Formula	Space group	Method	Compression modulus [GPa]
ZrTi2Pt9	P-3m1	EAM (force field)	187